Calculated properties

[r2SCAN+rVV10] Si0.5Ge0.5(100), with OH on each dimer's Si and H on its Ge, on alternate sides of the row, reaction Ge-H* + MoCl5 → Ge-MoCl4* + HCl at a full inhibitor layer of (dimethylamino)trimethylsilane (bound by SiMe3(NMe2) + H* → SiC3H9* + C2H7N; 3.3 per nm²), less one molecule per cell,, 1.22 nm² cell (remark: not checked against measurements; an electron may have moved between the precursor and the surface; from a constrained structure, not a true saddle; one random arrangement of the alloy): transition-state energy (relative to the separated reactants) = 0.67 eV, activation barrier (from the adsorbed state) = 1.80 eV, shift of the transition-state energy by the inhibitor (inhibited less uninhibited surface, each at its best site) = 1.49 eV
[r2SCAN+rVV10] bare Cu(111), reaction Ru(tmm)(CO)3 → Ru(CO)3* + tmm* (Ru(tmm)(CO)3 = tricarbonyl(trimethylenemethane)ruthenium) at a full inhibitor layer of octylphosphonic acid (bound by OctPO3H2 → PC8H18O3* + ½ H2; 5.4 per nm²), less one molecule per cell,, 1.48 nm² cell (remark: not checked against measurements; a surface atom is drawn up, over an unknown barrier; from a constrained structure, not a true saddle; its electronic state is in doubt; the inhibitors move aside, over an unknown barrier; the reference layer relaxed to a lower form): transition-state energy (relative to the separated reactants) = 3.54 eV, activation barrier (from the adsorbed state) = 3.90 eV, shift of the transition-state energy by the inhibitor (inhibited less uninhibited surface, each at its best site) = 4.07 eV
[rev-vdW-DF2//r2SCAN+rVV10] bare Ru(0001), reaction Hf(NMe2)4 → Hf(NMe2)3* + NMe2* (Hf(NMe2)4 = tetrakis(dimethylamido)hafnium) at a full inhibitor layer of diethyl disulfide (bound by Et2S2 → 2 C2H5S*; 2.5 per nm²), 1.57 nm² cell (remark: not checked against measurements; the inhibitors move aside, over an unknown barrier): transition-state energy (relative to the separated reactants) = 2.07 eV, activation barrier (from the adsorbed state) = 2.66 eV, shift of the transition-state energy by the inhibitor (inhibited less uninhibited surface, each at its best site) = 4.63 eV, reaction energy (from the separated reactants to the adsorbed products) = 1.46 eV
[r2SCAN+rVV10] OH-terminated amorphous SiO2 (4.1 OH nm⁻²), reaction O-[C3H9Si]* + Ta(NtBu)(NMe2)3 → O-Ta(NtBu)(NMe2)2* + [C3H9Si]NMe2 (Ta(NtBu)(NMe2)3 = (tert-butylimido)tris(dimethylamido)tantalum) at a full inhibitor layer of (dimethylamino)trimethylsilane (bound by SiMe3(NMe2) + H* → SiC3H9* + C2H7N; 2.8 per nm²), surface cell area 1.45 nm² (remark: not checked against measurements; from a constrained structure, not a true saddle; one patch of a glass that a learned potential made; the slab has a lower form): transition-state energy (relative to the separated reactants) = 1.94 eV, activation barrier (from the adsorbed state) = 2.61 eV
[rev-vdW-DF2//r2SCAN+rVV10] clean molybdenum (110) surface, reaction MoF6 → MoF4* + F* + F* at a full inhibitor layer of pyridine (bound by pyridine → C5H4N* + ½ H2; 4.6 per nm²), less one molecule per cell,, surface cell area 1.54 nm² (remark: not checked against measurements; an unconfirmed saddle; the inhibitors move aside, over an unknown barrier): transition-state energy (relative to the separated reactants) = -2.29 eV
[r2SCAN+rVV10] clean tantalum (110) surface, reaction RuO4 → Ru* + O* + O* + O* + O* (in which further bonds part too), surface cell area 1.23 nm² (remark: this method missed its lab check on barriers; a higher saddle may lie on the way; a structure isn't fully relaxed; other bonds change too): transition-state energy (relative to the separated reactants) = -14.48 eV, largest barrier from a minimum on the path itself = 0.01 eV
[rev-vdW-DF2//r2SCAN+rVV10] clean tungsten (110) surface, reaction AlMe3 → AlMe2* + Me* (AlMe3 = trimethylaluminium) at a full inhibitor layer of aniline (bound by aniline → C6H6N* + ½ H2; 2.7 per nm²), less one molecule per cell,, surface cell area 1.48 nm² (remark: not checked against measurements): transition-state energy (relative to the separated reactants) = -1.66 eV, activation barrier (from the adsorbed state) = 0.09 eV, reaction energy (from the separated reactants to the adsorbed products) = -1.97 eV
[rev-vdW-DF2//r2SCAN+rVV10] OH-terminated amorphous HfO2 (6.7 OH nm⁻²), reaction [C4H10O3Si]H* + Hf(NMe2)4 → [C4H10O3Si]Hf(NMe2)3* + HNMe2 (Hf(NMe2)4 = tetrakis(dimethylamido)hafnium) at a full inhibitor layer of butyltrihydroxysilane (bound by Si(nBu)(OH)3 + OH* → SiC4H11O3* + H2O; 4.2 per nm²), surface cell area 1.19 nm² (remark: not checked against measurements; one patch of a glass that a learned potential made; the reference layer relaxed to a lower form): transition-state energy (relative to the separated reactants) = -0.29 eV, activation barrier (from the adsorbed state) = 0.38 eV, reaction energy (from the separated reactants to the adsorbed products) = -0.87 eV, reaction energy (from the separated reactants to the separated products) = -0.68 eV
[rev-vdW-DF2//r2SCAN+rVV10] clean cobalt (0001) surface, reaction [C4H9S]* + CoCp2 → C5H5* + [C4H9S]Co(C5H5) (CoCp2 = bis(cyclopentadienyl)cobalt) at a full inhibitor layer of butanethiol (bound by BuSH → C4H9S* + ½ H2; 6.1 per nm²), less one molecule per cell,, surface cell area 1.47 nm² (remark: not checked against measurements; a structure isn't fully relaxed; an inhibitor lifts off the surface, over an unknown barrier; from a constrained structure, not a true saddle; its electronic state is in doubt): transition-state energy (relative to the separated reactants) = 2.32 eV, activation barrier (from the adsorbed state) = 2.75 eV
[r2SCAN+rVV10] clean NiSi(010) (Pnma setting, b the shortest axis), reaction MoCl5 → MoCl4* + Cl* at a full inhibitor layer of butanethiol (bound by BuSH → C4H9S* + H*; 4.4 per nm²), surface cell area 1.13 nm² (remark: not checked against measurements; the slab has a lower form): transition-state energy (relative to the separated reactants) = -0.12 eV
[rev-vdW-DF2//r2SCAN+rVV10] OH-terminated amorphous Ta2O5 (4.7 OH nm⁻²), reaction O-[C5H13O2Si]* + MoCl5 → O-MoCl4* + [C5H13O2Si]Cl at a full inhibitor layer of trimethoxy(propyl)silane (bound by Si(nPr)(OMe)3 + H* → SiC5H13O2* + CH4O; 1.6 per nm²), surface cell area 1.27 nm² (remark: not checked against measurements; an unconfirmed saddle; one patch of a glass that a learned potential made; the slab has a lower form): transition-state energy (relative to the separated reactants) = 0.68 eV, activation barrier (from the adsorbed state) = 1.69 eV
[r2SCAN+rVV10] clean (100)-oriented TiN surface, reaction [C2H6N]* + Ru(EtCp)(NC4H4) → EtCp* + [C2H6N]Ru(NC4H4) (Ru(EtCp)(NC4H4) = (ethylcyclopentadienyl)(pyrrolyl)ruthenium) at a full inhibitor layer of bis(dimethylamino)dimethylsilane (bound by SiMe2(NMe2)2 → SiC4H12N* + C2H6N*; 1.1 per nm²), surface cell area 1.78 nm² (remark: not checked against measurements; from a constrained structure, not a true saddle): transition-state energy (relative to the separated reactants) = 3.10 eV
[optB88-vdW//r2SCAN+rVV10] H-terminated 4H-SiC(0001) (one H per surface Si atom), reaction Si-H* + Ru(PhEt)(Et-chd) → Si-Ru(PhEt)(Et-chd·H)* (Ru(PhEt)(Et-chd) = (1-ethyl-1,4-cyclohexadiene)(ethylbenzene)ruthenium), surface cell area 0.98 nm² (remark: r2SCAN+rVV10 missed its lab check on barriers; a lower path may exist; its electronic state is in doubt; on the hexagonally stacked one of this polytype's two terraces; the path was followed in a higher electronic state; the saddle may be that of another motion): transition-state energy (relative to the separated reactants) = 2.06 eV
[HSE06-D3(BJ)//r2SCAN+rVV10] model of the native oxide film on cobalt, wurtzite CoO(0001) with bridging OH at a surface density of 5.7 nm⁻², reaction Ru(tmm)(CO)3 → Ru(tmm)(CO)2* + CO (Ru(tmm)(CO)3 = tricarbonyl(trimethylenemethane)ruthenium) at a full inhibitor layer of aniline (bound by aniline + OH* → C6H6N* + H2O; 3.6 per nm²), surface cell area 1.40 nm² (remark: not checked against measurements; from a constrained structure, not a true saddle): transition-state energy (relative to the separated reactants) = 1.92 eV, activation barrier (from the adsorbed state) = 2.61 eV, shift of the transition-state energy by the inhibitor (inhibited less uninhibited surface, each at its best site) = 0.74 eV
[RPBE//r2SCAN+rVV10] disordered RuO2 layer on Ru(0001), with 3.8 OH per nm² (a model of ruthenium's native oxide), reaction HfCp(OMe)3 → Hf(OMe)3* + C5H5* (HfCp(OMe)3 = (cyclopentadienyl)trimethoxohafnium), 1.57 nm² cell (remark: r2SCAN+rVV10 missed its lab check on barriers; a lower path may exist; its electronic state is in doubt; one patch of a glass that a learned potential made): transition-state energy (relative to the separated reactants) = 2.80 eV
[ωB97M-V//r2SCAN+rVV10] OH-terminated amorphous Al2O3 (7.2 OH nm⁻²), reaction Si3H8 → SiH(SiH3)2* + H* (with one of the surface's OH pulled off it and onto the Si in the product's settled form, so that the unit has no bond to the surface), surface cell area 1.11 nm² (remark: r2SCAN+rVV10 missed its lab check on barriers; a higher saddle may lie on the way; one patch of a glass that a learned potential made; the slab has a lower form): transition-state energy (relative to the separated reactants) = 0.67 eV
[r2SCAN+rVV10] OH-terminated amorphous InGaZnO4 (6.9 OH nm⁻²), reaction [C6H6N]* + Ru(tmm)(CO)3 → [C6H6N]Ru(tmm)(CO)2* + CO (Ru(tmm)(CO)3 = tricarbonyl(trimethylenemethane)ruthenium) at a full inhibitor layer of aniline (bound by aniline + OH* → C6H6N* + H2O; 4.3 per nm²), less one molecule per cell,, surface cell area 1.16 nm² (remark: not checked against measurements; a higher saddle may lie on the way; a spectator ligand has slipped on or left its metal; one patch of a glass that a learned potential made; the slab has a lower form): transition-state energy (relative to the separated reactants) = 2.63 eV, activation barrier (from the adsorbed state) = 3.33 eV
[r2SCAN+rVV10] hydroxylated monoclinic ZrO2(-111), with 4.5 bridging OH per nm², carrying the product of Mo(PhEt)2 → Mo(PhEt)* + PhEt, reaction Mo(PhEt)* + H2 → Mo(H2)* + PhEt (with the co-reactant's H-H bond parted), 1.33 nm² cell (remark: not checked against measurements; a lower path may exist; a spin crossing wasn't calculated; the precursor's own reaction is doubtful; the products lie above the transition state; the saddle covers only an earlier part of the step): transition-state energy (relative to the separated reactants) = 0.02 eV
[rev-vdW-DF2//r2SCAN+rVV10] amorphous Si3N4, surface groups: 4.3 NH2/nm² + 4.3 NH/nm², reaction N-H* + HfCp(NMe2)3 → N-Hf(C5H5)(NMe2)2* + HNMe2 (HfCp(NMe2)3 = (cyclopentadienyl)tris(dimethylamido)hafnium) at a full inhibitor layer of octylphosphonic acid (bound by OctPO3H2 + NH2* → PC8H18O3* + NH3; 4.3 per nm²), surface cell area 1.16 nm² (remark: not checked against measurements; from a constrained structure, not a true saddle; its edge-sharing tetrahedra may be unusually reactive; one patch of a glass that a learned potential made; other bonds change too; the slab has a lower form): transition-state energy (relative to the separated reactants) = 14.32 eV, activation barrier (from the adsorbed state) = 14.87 eV, shift of the transition-state energy by the inhibitor (inhibited less uninhibited surface, each at its best site) = 14.62 eV